At the r2SCAN + T-matrix and Boltzmann transport level, Gd on C's site in 4H-SiC (P63mc) (4H polytype, quasi-cubic (k) C site, charge +2, 1 unpaired electron, Gd relaxed off the site, no free-carrier scattering, averaged over directions) (remark: this method missed its lab check on dopants that give free carriers; the defect's scattering is probably a little low; leaves out scattering by the defect's spin or reorientation; may not be converged in the phonon mesh) shows a threshold defect concentration (lowering the lattice thermal conductivity at 300 K by 10%) of 7.9e+17 cm⁻³ and a threshold defect concentration (lowering the lattice thermal conductivity at 300 K by 50%) of 1.5e+19 cm⁻³.
According to PBEsol (partly with r2SCAN force constants) + T-matrix and Boltzmann transport, La on In's site in zinc-blende InAs (F-43m) (neutral) (remark: the same calculation in r2SCAN missed its lab check; from a small supercell, whose images affect the defect strongly; the host's gap nearly or wholly closes in this functional) has a threshold defect concentration (lowering the lattice thermal conductivity at 300 K by 10%) of 1.9e+18 cm⁻³ and a threshold defect concentration (lowering the lattice thermal conductivity at 300 K by 50%) of 5e+19 cm⁻³.
According to r2SCAN + T-matrix and Boltzmann transport, a substitutional nitrogen impurity at the antimony site (NSb) in zinc-blende AlSb (q = -1, 1 unpaired spin, without phonon-carrier scattering) (remark: this method missed its lab check on dopants that give free carriers; the defect's scattering is probably a little low; leaves out scattering by the defect's spin or reorientation) has a threshold defect concentration (lowering the lattice thermal conductivity at 300 K by 10%) of 2.8e+18 cm⁻³ and a threshold defect concentration (lowering the lattice thermal conductivity at 300 K by 50%) of 4.6e+19 cm⁻³.
According to PBEsol (partly with r2SCAN force constants) + T-matrix and Boltzmann transport, interstitial Al in zinc-blende GaSb (F-43m) (charge +1, no free-carrier scattering) (remark: the same calculation in r2SCAN missed its lab check on dopants that give free carriers; the defect's scattering is probably a little low; from a small supercell, whose images affect the defect strongly; the host's gap nearly or wholly closes in this functional) has a threshold defect concentration (lowering the lattice thermal conductivity at 300 K by 10%) of 1.2e+19 cm⁻³ and a threshold defect concentration (lowering the lattice thermal conductivity at 300 K by 50%) of 2e+20 cm⁻³.
At the HSE06 (partly with r2SCAN force constants) + T-matrix and Boltzmann transport level, a substitutional gallium impurity at the zinc site (GaZn) in zinc-blende ZnTe (defect charge +1, carrier-phonon scattering not included) (remark: the same calculation in r2SCAN missed its lab check on dopants that give free carriers; the defect's scattering is probably a little low) shows a threshold defect concentration (lowering the lattice thermal conductivity at 300 K by 10%) of 1.9e+20 cm⁻³.
At the r2SCAN + T-matrix and Boltzmann transport level, molybdenum at a substitutional site (MoSi) in diamond cubic Si (q = -1, 1 unpaired spin, without phonon-carrier scattering) (remark: this method missed its lab check on dopants that give free carriers; leaves out scattering by the defect's spin or reorientation; sensitive to a small gap between the defect's levels) shows a threshold defect concentration (lowering the lattice thermal conductivity at 300 K by 10%) of 3.4e+18 cm⁻³ and a threshold defect concentration (lowering the lattice thermal conductivity at 300 K by 50%) of 7e+19 cm⁻³.
According to r2SCAN + T-matrix and Boltzmann transport, a substitutional cobalt impurity at the zinc site (CoZn) in zincite (ZnO) (defects with charge +1 and 4 unpaired electrons, no phonon scattering by free carriers, mean over crystal directions) (remark: this method missed its lab check on dopants that give free carriers; the defect's scattering is probably a little low; leaves out scattering by the defect's spin or reorientation; the change in the bonds probably reaches beyond the atoms calculated) has a threshold defect concentration (lowering the lattice thermal conductivity at 300 K by 10%) of 1.1e+20 cm⁻³.
At the HSE06 (partly with r2SCAN force constants) + T-matrix and Boltzmann transport level, a substitutional iridium impurity at the indium site (IrIn) in ZnInGaO<sub>4</sub> (R3m, no. 160) (ordered supercell, charge state 0, isotropic average) (remark: the same calculation in r2SCAN missed its lab check; the real, disordered material conducts heat much less well) shows a threshold defect concentration (lowering the lattice thermal conductivity at 300 K by 10%) of 2.3e+20 cm⁻³.